Calculated properties

We ran r²SCAN+rVV10 on a free-standing (101) film of 8 cation layers cut from polar orthorhombic (Pca21) ZrO2 (polar axis c, with 3 HCl taken up on each face per 37 Å² cell) (remark: not checked against measurements; the bare film is only metastable; it may have no barrier to the lower form; sensitive to the arrangement of H; only metastable) and found that its change in ionisation energy from the bare film (from the bulk band edge, mean of both faces) is 2.02 eV.

When a freestanding (110)-oriented tetragonal Hf0.5Zr0.5O2 (P42/nmc) thin film with a thickness of 6 cation layers (indexed on a 3.6 × 3.6 × 5.2 Å cell, Hf and Zr in alternate planes, with 3 H2O taken up on each face per 26 Å² cell) is calculated with r²SCAN+rVV10 (remark: not checked against measurements; the bare film is only metastable; some molecules are loosely bound and turn easily; sensitive to the arrangement of H), the change in ionisation energy from the bare film (from the bulk band edge, mean of both faces) is -1.96 eV.